First-principles data

Q: What does HSE06 give for Cs₂FrNbO₄ [No. 121]?
A: The ρ_calc is 5.026 g/cm^3, the mean nearest-neighbour distance is 2.309 Å, the unit cell dimension a is 7.232 Å, the length of lattice vector c is 8.159 Å and the mean bond length at the Cs site for 4-fold coordination is 2.930 Å.

Task: estimate the r²SCAN result for a (1 1 0)-oriented BaCaZn surface [No. 107] (13.6-Å-thick slab).
Answer: surface energy γ 0.5 J/m²

Q: What does r²SCAN give for a (1 0 0)-oriented AuHfN surface [No. 139] (3.9-Å-thick slab)?
A: The surface energy γ is 1.3 J/m².

Q: What does TASK give for a 2D form of H₂HfSe [No. 166] (1-layer)?
A: The me* is 1.05 m_0.

Q: What does r2SCAN+SOC give for Hf₃N₈TaZr₃ [No. 166]?
A: The electronic DOS in a window of about ±0.4 eV centered on the Fermi energy is 0.279 states/eV per atom.

Q: What does CHGNet 0.3.0 (machine-learned potential) give for a (1 1 0)-oriented RhRuTi₂ surface [No. 225] (10.8-Å-thick slab)?
A: The surface energy γ is 0.9 J/m².

Task: estimate the BEEF-vdW result for the (101) surface of MgZr5Zn4 [P4/mmm] (13.0 Å film).
Answer: WF 4.0 eV

Q: What does GGA-PBEsol give for As_P in a sheet of Cl₂PRh (1/9 substitution) (remark: doubtful)?
A: The valence band maximum below the vacuum level is 6.9 eV.

Q: What does HISS give for a (0 0 1)-oriented AgCl₃Mg surface [No. 11] (17.7-Å-thick slab)?
A: The calculated E_gap is 4.7 eV.

Task: estimate the GGA-PBEsol result for the (110) surface of Rb2VF2Cl4 [C2/m] (5.6 Å film).
Answer: calculated E_gap 0.4 eV

Task: estimate the r2SCAN+SOC result for a (11-20)-oriented PdSrTe surface [No. 187] (4.6-Å-thick slab) (remark: doubtful: it includes the strain energy of another functional's geometry).
Answer: surface energy γ 0.7 J/m²

Task: estimate the r²SCAN result for a (1 0 0)-oriented N₂TaZr₃ surface [No. 63] (11.4-Å-thick slab).
Answer: WF 3.3 eV

Q: What does r²SCAN give for neutral V_Au (7-fold site) in Al₃Au₇ [No. 186] (40-site supercell, μ_Al at the Al-rich limit)?
A: The defect formation enthalpy ΔHf is 0.4 eV.

Task: estimate the HISS result for a neutral Br vacancy in YTlGeBr6 [P312] (27-atom cell).
Answer: calculated energy gap between occupied and unoccupied states 2.014 eV, total spin moment ms of the cell 1 μ_B and maximum atom-resolved spin moment 0.410 μ_B

Q: What does MACE-MPA-0 (machine-learned potential) give for Al₅Ir₄Ti [No. 123]?
A: The incompressibility is 210 GPa.

Q: What does r²SCAN give for the (100) surface of Mn2Pt5Zn [Pbam] (10.9 Å film)?
A: The surface energy γ is 2.1 J/m².